Formula  Symmetry  Method  Largest spin moment on one atom [μB]
Sc9Al9SN17  P31m  PBE  0.174